DFT results

Sn2Ge2SSeTe2 [Pm], 4 + 4 superlattice; rev-vdW-DF2; mean distance from Ge to its 3 nearest neighbours 2.689 Å; mean distance from Sn to its 3 nearest neighbours 2.856 Å